monoclinic zirconium dioxide, Vac_O–Al_Zr pair, charge 0, spin 1/2, on the O site with 3 Zr at a mean 2.09 Å, about C1 symmetry, nucleus: Zr with 6 O at 2.04 to 2.26 Å, with the most spin | r²SCAN on HSE06 geometries (remark: hardly checked against measurements for such a metal; much of the isotropic part may be the PAW potential's error; the isotropic part is numerically unsure by about 3 MHz; the orbital term is left out, and may be large; the isotropic part lacks core polarization; in a test radical the isotropic part was over 25% off the all-electron value) | isotropic ⁹¹Zr hyperfine coupling a: -93.1 MHz